Compound  Symmetry  System  Functional  Remark  Result
Ag3In  Cmmm  neutral native Ag interstitial, in-plane strain: +0.5% biaxial, plane: (110), cell size: 32 atoms, μ_In at the In-rich limit  PET-OMat-S (machine-learned potential)  -  energy of formation 1.9 eV
TiCoSi  Pnma  -  RPBE  doubtful: it includes the strain energy of another functional's geometry  enthalpy of formation -0.8 eV atom⁻¹